Simulation summary

DFT-LDA run on an α-In2Se3-type monolayer of Ga2Se2Te (Se-Ga-Se-Ga-Te from the bottom), the polar form is the one with its fourfold metal below, in the reversed form with its fourfold metal above, on the polar form's lattice (remark: not checked against measurements) finished: ΔV (vacuum above minus vacuum below) = 1.392 V
optB86b-vdW run on WSe2/CuBiP2Se6 heterostructure (monolayer on polar monolayer), 2×2/1×1 stack, matching strain applied to the polar layer, its Cu-free side facing WSe2 and its polarization P pointing away (remark: not checked against measurements) finished: ΔV (vacuum above minus vacuum below) = -0.298 V
HSE06-D3(BJ) on r²SCAN+rVV10 geometries run on 1L-Bi2Se3 on polar 1L α-In2Se3, 1×1 on 1×1 unit cells, mismatch taken up by the polar layer, its dipole directed away from Bi2Se3, which is on the side with sixfold coordination (remark: not checked against measurements) finished: ΔV (vacuum above minus vacuum below) = -1.267 V